Calculated properties

amorphous In2O3, O atom (bonded to 4 In at 2.12 to 2.40 Å), defect-free, quenched sample 7 by r²SCAN with semicore states (remark: such values missed their lab check; a learned potential made the glass) -> quadrupole coupling C_Q of ¹⁷O 3.40 MHz
amorphous Ga-Zn oxide (Ga:Zn = 1:5), O atom (bonded to 4 Zn; 3.13 Å from the defect) at interstitial H (charge -1; as a hydroxyl; nearest metals Zn at 2.3 Å, Zn at 2.4 Å, Zn at 2.5 Å, Ga at 2.5 Å and Zn at 2.7 Å) by r2SCAN meta-GGA (remark: such values missed their lab check; a learned potential made the glass; metals trap two of the electrons, and in HSE06 such forms are almost never as stable as charge +1; includes a lasting rearrangement of the glass) -> quadrupole coupling C_Q of ¹⁷O -1.23 MHz, field-gradient asymmetry η 0.85